Simulation summary

PBEsol gives cubic RuCuP (F$\bar{4}$3m) (with the lattice vectors of RuPdP) a lowest optical phonon at the zone centre (negative if imaginary) of 190.6 cm⁻¹.
r2SCAN predicts that orthorhombic Ag$_{2}$HgPbSe$_{2}$Te$_{2}$ (Fmm2) (remark: metallic, and in good metals electrons carry most of the heat; the lattice part leaves out scattering by electrons, so may be too high) has a lowest optical phonon at the zone centre (negative if imaginary) of 20.09 cm⁻¹, a mean lattice thermal conductivity at 300 K of 0.610 W/(m K) and a mean lattice thermal conductivity at 300 K with a single isotope of each element of 0.610 W/(m K).